DFT results

| crystal | space group | system | functional | remark | result |
|---|---|---|---|---|---|
| zinc-blende GaN | F-43m, no. 216 | C incorporated on the N sublattice, 1 out of 16 | PBE+D3(BJ) | doubtful: it includes the strain energy of another functional's geometry | substitution energy 3.4 eV |
| GaBP2 (11-20) surface | P3m1, no. 156 | film thickness 5.2 Å | SCAN | doubtful: it includes the strain energy of another functional's geometry | surface energy 0.7 J/m2 |
| CuInSTe (11-20) surface | R3m, no. 160 | film thickness 8.4 Å | PBEsol | - | electron affinity 4.7 eV |
| NaLi5Sb2 | P3m1 | - | LDA | - | bulk modulus 30 GPa |